Calculated properties

Calculations on Nb2LuLaO8 [Cm] (-2% biaxial strain parallel to (001)) with PET-MAD-S 1.6 (machine-learned potential) yield a strain energy E_s of 7.261 meV atom⁻¹ and an average in-plane stress (σ_xx + σ_yy)/2 (tensile > 0) of -4.411 GPa. Calculations on NbHfK2O6 [Fm-3m] with r²SCAN (remark: doubtful) yield a bulk resistivity at room temperature of 43 uOhm cm.